At the GGA-PBEsol level, rhombohedral NiCu3RhTa in R3m shows a heat of formation of -0.17 eV/atom.